formula  symmetry  case  method  remark  result
Ti<sub>5</sub>Mg(11-20) surface  P-6m2, hexagonal  5.8 Å thick  HISS  -  density of states within about 0.2 eV of the Fermi level 0.583 states/eV per atom
In<sub>3</sub>Ni<sub>7</sub>(100) surface  C2/m, monoclinic  6.5 Å thick  PBEsol  -  density of states within about 0.2 eV of the Fermi level 1.150 states/eV per atom
BiAu<sub>2</sub>Sr<sub>2</sub>  Cmmm, orthorhombic  -  WC  -  density of states within about 0.2 eV of the Fermi level 0.280 states/eV per atom
InAg<sub>2</sub>Ca  -  (10-10)-oriented slab, ~8 Å thick, indexed on the ordered crystal's axes, outermost Ag replaced by Zn  HSE06  doubtful  density of states within about 0.2 eV of the Fermi level 0.346 states/eV per atom
MnFe2Al3  P4/mmm  (101) surface, 5.4 Å film  HSE06  -  density of states within about 0.2 eV of the Fermi level 0.340 states/eV per atom; spin polarisation near the Fermi level -17.05 %; largest spin moment on one atom 3.737 μB
Au<sub>3</sub>Sr(11-20) surface  R-3m, rhombohedral  4.7 Å thick  HSE06  -  density of states within about 0.2 eV of the Fermi level 0.250 states/eV per atom
ZrAu2Al2  -  (100) film, about 8 Å thick  HSE06  -  density of states within about 0.2 eV of the Fermi level 0.386 states/eV per atom
Ni<sub>8</sub>V(100) surface  I4/mmm, tetragonal  11.1 Å thick  PBEsol  -  density of states within about 0.2 eV of the Fermi level 1.399 states/eV per atom; spin polarisation near the Fermi level -50.17 %; largest spin moment on one atom 0.620 μB